Calculated properties

| Formula | Space group | System | Method | Volume [Å³ per atom] |
|---|---|---|---|---|
| Cd3ZnS2Te2 | P3m1 | at 4.5 GPa | optB88-vdW+U | 26.6 |
| NbCrCo | Imma | - | PET-OMat-S (machine-learned potential) | 13.3 |
| NbRuIrCo | Pmmm | under 1.5 GPa | HISS | 13.3 |
| Ga<sub>2</sub>S<sub>2</sub>Te | R3m | - | rev-vdW-DF2 | 21.5 |